Computed values

Q: What does HSE06@PBE give for BaMgSe2 (R-3m) (at 6 GPa)?
A: The calculated energy band gap is 2.31 eV.

Task: estimate the PBEsol0 result for cubic perovskite KMnF3 (Pm-3m) (remark: not the ground state).
Answer: calculated energy band gap 4.49 eV

Q: What does revTPSS give for Ti₂Ta₂NbVC₆ (No. 38) (-4.5% [001] uniaxial strain)?
A: The calculated energy band gap is 0.00 eV.

Q: What does GW (G0W0 from PBE) give for wurtzite AlN (ε_biax = +0.5% in the (101̄0) plane)?
A: The calculated energy band gap is 5.57 eV.
In experiments on unstrained AlN (P63mc), the band gap is 6.3 eV (direct).

Q: What does PBE+D3 give for Al₂PAs (No. 115) (ε_biax = -2.4% in the (001) plane)?
A: The calculated energy band gap is 1.18 eV.

Q: What does HSE06@PBE give for MgHgSe₂ (No. 160) (ε_biax = -1% in the (101̄0) plane)?
A: The calculated energy band gap is 1.12 eV.

Task: estimate the r²SCAN result for In₄Ga₂As₃Sb₃ (No. 5) (+2.4% [001] uniaxial strain).
Answer: calculated energy band gap 0.00 eV

Q: What does LDA give for a 2D form of SnSe₂ (using the WSe₂ cell parameters)?
A: The calculated energy band gap is 0.00 eV.

Q: What does PBE give for CdCoO₃ (No. 123) (starting from the P4/mbm structure)?
A: The calculated energy band gap is 0.00 eV.

Q: What does TPSS give for h-MgO (No. 194)?
A: The calculated energy band gap is 3.37 eV.
As measured, MgO (Fm-3m) has a band gap of 7.8 eV (direct).

Q: What does MS2 give for WNiSi₄ (No. 12)?
A: The calculated energy band gap is 0.00 eV.

Q: What does HSEsol give for Hg6SSe3Te2 (P3m1) (on the lattice of Cd6SSe3Te2)?
A: The calculated energy band gap is 0.00 eV.